| compound | method | remark | dissociation energy D_0 [eV] |
|---|---|---|---|
| gas-phase dissociation InMeEt⁺ → InEt + CH3⁺ | ωB97M-V//ωB97X-D3(BJ) | not checked against measurements | 5.16 |
| gas-phase fragmentation of TiCl<sub>2</sub>(OH)<sub>2</sub>⁺ to Cl⁺ and neutral TiCl(OH)<sub>2</sub> | ωB97M-V//ωB97X-D3(BJ) | not checked against measurements | 6.31 |
| removal of one neutral OH fragment from the free WF<sub>2</sub>(OH)⁻ ion to leave WF<sub>2</sub>⁻ | ωB97M-V//ωB97X-D3(BJ) | not checked against measurements; a ground state's spin is unsure | 4.31 |
| gas-phase dissociation GaMe3(NMe3)⁺ → GaMe3 + NMe3⁺ | ωB97M-V//ωB97X-D3(BJ) | not checked against measurements | 0.93 |
| gas-phase elimination of an atomic chlorine anion from MgClBr⁻ to leave MgBr | ωB97M-V//ωB97X-D3(BJ) | not checked against measurements | 2.20 |
| loss of OH⁺ from gaseous Nb(OH)3⁺ to leave neutral Nb(OH)2 | ωB97M-V//ωB97X-D3(BJ) | not checked against measurements | 11.22 |
| [BCl<sub>3</sub>(OH<sub>2</sub>)]⁻ (loose complex) → Cl⁻ + BCl<sub>2</sub>(OH<sub>2</sub>) in the gas phase | ωB97M-V//ωB97X-D3(BJ) | not checked against measurements | 2.41 |
| gas-phase dissociation RhCp(OH2)⁺ → RhCp + H2O⁺ | ωB97M-V//ωB97X-D3(BJ) | not checked against measurements | 7.17 |
| PF<sub>3</sub>⁻ + Ni(PF<sub>3</sub>) fragmentation channel of gas-phase Ni(PF<sub>3</sub>)<sub>2</sub>⁻ | ωB97M-V//ωB97X-D3(BJ) | not checked against measurements; the double hybrid and the other functionals disagree | 2.73 |
| gas-phase dissociation SnH3(OiPr)⁻ → SnH3 + OiPr⁻ | ωB97M-V//ωB97X-D3(BJ) | not checked against measurements | 1.59 |
| the gas-phase dissociation MoSF2⁺ → MoF2 + S⁺ | ωB97M-V//ωB97X-D3(BJ) | not checked against measurements | 5.87 |
| gas-phase fragmentation of the IrCl2(NH2)⁻ anion to Cl⁻ and neutral IrCl(NH2) | ωB97M-V//ωB97X-D3(BJ) | not checked against measurements; includes a large, rough spin-orbit shift; a ground state's spin is unsure | 1.98 |
| gas-phase dissociation HfH(NMe2)2⁻ → Hf(NMe2)2 + H⁻ | ωB97M-V//ωB97X-D3(BJ) | not checked against measurements | 2.23 |
| the gas-phase dissociation InOBr⁻ → InO⁻ + Br | ωB97M-V//ωB97X-D3(BJ) | not checked against measurements | 2.58 |
| gas-phase dissociation Si(NEt2)2⁺ → Si(NEt2)⁺ + NEt2 | ωB97M-V//ωB97X-D3(BJ) | not checked against measurements | 2.23 |
| the gas-phase dissociation Cu(OH)⁻ → Cu + OH⁻ | ωB97M-V//ωB97X-D3(BJ) | not checked against measurements | 2.34 |
| the gas-phase dissociation InH2(NMe2)⁺ → InH2⁺ + NMe2 | ωB97M-V//ωB97X-D3(BJ) | not checked against measurements | 1.99 |
| gas-phase dissociation Ta(O)Me2⁻ → TaMe2⁻ + O | ωB97M-V//ωB97X-D3(BJ) | not checked against measurements; a ground state's spin is unsure | 8.74 |
| NH<sub>2</sub>⁻ + SnH<sub>3</sub> fragmentation channel of gas-phase SnH<sub>3</sub>(NH<sub>2</sub>)⁻ | ωB97M-V//ωB97X-D3(BJ) | not checked against measurements; the ion is at best metastable | 2.12 |
| gas-phase dissociation MoCl3(OEt)⁻ → MoCl3 + OEt⁻ | ωB97M-V//ωB97X-D3(BJ) | not checked against measurements | 4.14 |
| gas-phase cleavage of the parent ion MoBr<sub>4</sub>⁺ into the fragment ion MoBr<sub>3</sub>⁺ and atomic Br | ωB97M-V//ωB97X-D3(BJ) | not checked against measurements | 2.85 |
| the gas-phase dissociation RuCp(CO)⁺ → RuCp + CO⁺ | ωB97M-V//ωB97X-D3(BJ) | not checked against measurements | 9.97 |
| gas-phase dissociation GeMe3(vinyl)⁺ → GeMe3 + C2H3⁺ | ωB97M-V//ωB97X-D3(BJ) | not checked against measurements | 3.30 |
| the gas-phase dissociation CFCl2⁺ → CFCl⁺ + Cl | ωB97M-V//ωB97X-D3(BJ) | not checked against measurements | 4.51 |